Q: What does PBEsol + Landauer transport give for the N interstitial at the Σ5 (310)[001] symmetric tilt GB of CsCl-structured NiAl (1.29 solute atoms per nm²) (remark: the same calculation in r2SCAN missed its lab check on pure metals' clean boundaries)?
A: The specific resistance added to the clean boundary's is 0.14 fΩ m², the specific resistance is 0.696 fΩ m², the mean electron reflection probability is 41.2 % and the Landauer conductance per area is 0.5917 ×10¹⁵ S/m².

Q: What does PBEsol + SOC + Landauer transport give for Ag at the Σ11 (113)[1-10] STGB in fcc Ir (substituting for Ir, 8.16 solute atoms per nm²) (remark: the same calculation in r2SCAN missed its lab check on pure metals' clean boundaries; may not be converged)?
A: The specific resistance added to the clean boundary's is 0.48 fΩ m², the specific resistance is 0.808 fΩ m², the mean electron reflection probability is 61.0 % and the Landauer conductance per area is 0.7548 ×10¹⁵ S/m².

Q: What does PBEsol + Landauer transport give for Mn-decorated Σ5 (210)[001] symmetric tilt GB in face-centred cubic Cu (substituting for Cu, 1.17 solute atoms per nm²) (remark: the same calculation in r2SCAN missed its lab check on pure metals' clean boundaries; what a magnetic solute adds depends strongly on the functional; may not be converged)?
A: The specific resistance added to the clean boundary's is 0.050 fΩ m², the specific resistance is 0.189 fΩ m², the mean electron reflection probability is 18.0 % and the Landauer conductance per area is 0.9503 ×10¹⁵ S/m².

Task: estimate the LAK + Landauer transport result for N at a (11-24)[1-100] STGB in hcp Ru (interstitial, 3.1 solute atoms per nm²) (remark: the same calculation in r2SCAN missed its lab check on pure metals' clean boundaries; may not be converged).
Answer: specific resistance added to the clean boundary's -0.137 fΩ m², specific resistance 0.611 fΩ m², mean electron reflection probability 51.9 % and Landauer conductance per area 0.8494 ×10¹⁵ S/m²

Q: What does PBEsol + Landauer transport give for H at the asymmetric 60° grain boundary (-9 3 4)/(-5 -1 20) in C11b MoSi2 (lowest arrangement found, 3.32 solute atoms per nm²) (remark: the same calculation in r2SCAN missed its lab check on pure metals' clean boundaries; the solute changed the boundary's structure; sensitive to the cell, as the crystal has few channels)?
A: The specific resistance added to the clean boundary's is 8.2 fΩ m², the specific resistance is 26.7 fΩ m², the mean electron reflection probability (incident from the (-9 3 4) grain) is 77.0 %, the mean electron reflection probability (incident from the (-5 -1 20) grain) is 81.1 % and the Landauer conductance per area is 0.02966 ×10¹⁵ S/m².

Q: What does PBEsol + Landauer transport give for Si at the Σ9 symmetric tilt GB in bcc Mo with boundary plane (114) and tilt axis [1-10] (substituting for Mo, 4.75 solute atoms per nm²) (remark: the same calculation in r2SCAN missed its lab check on pure metals' clean boundaries)?
A: The specific resistance added to the clean boundary's is 0.412 fΩ m², the specific resistance is 1.25 fΩ m², the mean electron reflection probability is 61.4 % and the Landauer conductance per area is 0.4899 ×10¹⁵ S/m².

Task: estimate the LAK + Landauer transport result for RuAl (CsCl prototype) with Al replaced by Ag at the Σ5 [001](310) STGB (1.18 solute atoms per nm²) (remark: the same calculation in r2SCAN missed its lab check on pure metals' clean boundaries; may not be converged).
Answer: specific resistance added to the clean boundary's 0.14 fΩ m², specific resistance 2.71 fΩ m², mean electron reflection probability 77.9 % and Landauer conductance per area 0.2875 ×10¹⁵ S/m²

Task: estimate the PBEsol + Landauer transport result for N at the Σ11 (113)[1-10] STGB in fcc Rh (interstitial, 2.78 solute atoms per nm²) (remark: the same calculation in r2SCAN missed its lab check on pure metals' clean boundaries; may not be converged).
Answer: specific resistance added to the clean boundary's 0.076 fΩ m², specific resistance 0.278 fΩ m², mean electron reflection probability 39.4 % and Landauer conductance per area 1.420 ×10¹⁵ S/m²

Task: estimate the PBEsol + Landauer transport result for S substituting for Sc at the Σ3 (112)[1-10] symmetric tilt grain boundary in L12 Al3Sc (1.22 solute atoms per nm²) (remark: the same calculation in r2SCAN missed its lab check on pure metals' clean boundaries; may not be converged).
Answer: specific resistance added to the clean boundary's 0.17 fΩ m², specific resistance 1.91 fΩ m², mean electron reflection probability 51.8 % and Landauer conductance per area 0.2717 ×10¹⁵ S/m²

Q: What does PBEsol + Landauer transport give for Mg-for-Si substitution at the (110) twin boundary of MnP-structure NiSi (1.47 solute atoms per nm²) (remark: the same calculation in r2SCAN missed its lab check on pure metals' clean boundaries; may not be converged)?
A: The specific resistance added to the clean boundary's is 0.090 fΩ m², the specific resistance is 1.24 fΩ m², the mean electron reflection probability is 43.3 % and the Landauer conductance per area is 0.3499 ×10¹⁵ S/m².

Task: estimate the LAK + Landauer transport result for the fluorite CoSi2 Σ11 (113)[1-10] symmetric tilt boundary with Zn replacing Si (2.13 solute atoms per nm²) (remark: the same calculation in r2SCAN missed its lab check on pure metals' clean boundaries; may not be converged).
Answer: specific resistance added to the clean boundary's -0.71 fΩ m², specific resistance 1.35 fΩ m², mean electron reflection probability 51.8 % and Landauer conductance per area 0.3838 ×10¹⁵ S/m²

Q: What does PBEsol + Landauer transport give for B substituting for Si at the (011) twin boundary in C54 TiSi2 (0.88 solute atoms per nm², with a the shortest axis and c the longest) (remark: the same calculation in r2SCAN missed its lab check on pure metals' clean boundaries; may not be converged)?
A: The specific resistance added to the clean boundary's is -0.018 fΩ m², the specific resistance is 0.766 fΩ m², the mean electron reflection probability is 31.9 % and the Landauer conductance per area is 0.4162 ×10¹⁵ S/m².